First-principles data

Calculations on orthorhombic YSi(001) on top of tetragonal Sr₂ZnN₂(110) with r2SCAN+rVV10 with HSE06 band edges (remark: this method failed a lab check: a barrier's change between two metals on one substrate) yield a Schottky barrier height for electrons of -0.0626 eV and a Schottky barrier height for holes of 1.68 eV.